Computed values

Lu2Si2O7 [C2/m] by r2SCAN (remark: without LO-TO splitting) => highest zone-center phonon frequency 1107 cm⁻¹